First-principles data

β-Si3N4(0001) with 6.0 NH2 and 6.0 NH per nm², band of the Si-N stretch of NH2 bonded to Si (mixed with the motion of the slab's own bonds; 2 modes per cell) at the reacting site before the step N-H* + Hf(MeCp)2Me(OMe) → N-Hf(MeCp)2(OMe)* + CH4, 1.5 nm² cell by DFT (PBEsol) → mean length of the stretching bonds 1.732 Å
α-cristobalite SiO2(101) with 4.9 single silanols per nm², band of the Si-O stretch of O bonded to Hf and Si (mixed with the Hf-O stretch of O bonded to Hf and Si; one mode per cell) at the reacting site before the step Hf-O-H* + SiH3(NiPr2) → Hf-O-SiH3* + HNiPr2 (earlier: HfCl4 binds at O-H and loses Cl as HCl, then H2O replaces the grafted group's Cl with OH, releasing HCl (three times)), 1.6 nm² cell by rev-vdW-DF2 → mean length of the stretching bonds 1.621 Å
fully passivated Si(100)-2×1 with one NH₂ on each dimer atom along one side of the row and one H on each along the other, band of the Si-H stretch of SiH bonded to three Si (4 modes per cell), in-plane cell area of 1.2 nm² by DFT (PBEsol) → mean length of the stretching bonds 1.512 Å
hydroxylated α-Al₂O₃(0001) surface with 15.3 bridging OH groups per nm², band of the O-H stretch of hydrogen-bonded OH bonded to two Al (the higher in wavenumber of 2 such; one mode per cell) at the reacting site after the step O-H* + SiMe3(NMe2) → O-SiMe3* + HNMe2, in-plane cell area of 1.4 nm² by r²SCAN+rVV10 (remark: the product may have lower forms) → mean length of the stretching bonds 0.960 Å, Cartesian force constant between the bond's two atoms (along the bond) 48.6 eV/Å², hydrogen-bond length from H to O 2.02 Å
bare AlN(10-10), band of the antisymmetric Al-N stretch of N bonded to three Al and Si (mixed with the skeletal bend at Al bonded to four N; one mode per cell) at the reacting site after the step SiMe3(NMe2) → SiMe3* + NMe2*, in-plane cell area of 0.9 nm² by r²SCAN+rVV10 (remark: the product may have lower forms) → mean length of the stretching bonds 1.930 Å, Cartesian force constant between the bond's two atoms (along the bond) 6.6 eV/Å², share of the named motion in the band 31 %